First-principles data

compound  space group  case  theory  remark  E_f [eV per atom]  expt.
orthorhombic B₃N₂P  Fmm2  -  r2SCAN+D3(BJ)  -  -0.6  -
Ru4Ag2CuNi5  Cm  Cm order with 44% unlike pairs  r2SCAN+rVV10  doubtful: it includes the strain energy of another functional's geometry  0.4  -
tetragonal Sr₂Ca₂Sb₂S  I4/mmm  -  GGA-PBEsol  -  -1.4  -
CdO  P63mc  -  TM  doubtful: it includes the strain energy of another functional's geometry  -1.0  CdO (fcc, Fm-3m): formation enthalpy -258.2 kJ/mol (298 K)
rhombohedral CaInAsSe  R3m  -  SevenNet-0 (machine-learned potential)  -  -0.9  -
In7AlSb8  Pmm2  -  OFR2  doubtful: it includes the strain energy of another functional's geometry  0.0  -
tetragonal Zr₃MoC₄  I4/mmm  -  r2SCAN+SOC  -  -0.8  -
hexagonal Zr₃Co₂PdAl₃  P6̄2m  -  r²SCAN  -  -0.6  -